Simulation summary

compound; symmetry; system; functional; spectral weight on magnetic ions normalised to the total at the poorer edge of the DMFT energy gap, assigned 0 if there is no gap or a broad band sets it [%]
trigonal ordered Fe2Ge0.5Si0.5; P3m1; double counting: fixed, bands: pbesol, kelvin: 600; PBEsol+DMFT at 600 K with a fixed double counting; 0.00
monoclinic CoTi2Se4; C2/m; j: 0.5, double counting: fixed, bands: r2scan, kelvin: 600; r²SCAN+DMFT at 600 K with J = 0.5 eV and a fixed double counting; 0.00
tetragonal Mg4HfPd15; P4/mmm; -; PBEsol+DMFT at 600 K with a fixed double counting; 0.00
Co2P; Pnma; double counting: fixed, kelvin: 600; PBEsol+DMFT at 600 K with a fixed double counting; 0.00
LiMgCo3Sn3; P-3m1; double counting: fixed, bands: r2scan, kelvin: 600; r²SCAN+DMFT at 600 K with a fixed double counting; 0.00
CrB-type vanadium monoboride; Cmcm; -; r²SCAN+DMFT at 600 K with a fixed double counting; 0.00
hexagonal Nb2Mn3Ga; P6_3/mmc; double counting: fixed, bands: r2scan, kelvin: 600; r²SCAN+DMFT at 600 K with a fixed double counting; 0.00
hexagonal Cr8Ga4CN3; P6_3/mmc; double counting: fixed, bands: pbesol, kelvin: 600; PBEsol+DMFT at 600 K with a fixed double counting; 0.00